Calculated properties

Formula  Symmetry  Theory  Volume [Å^3/atom]
SiH4  I-43m, cubic  vdW-DF2  13.8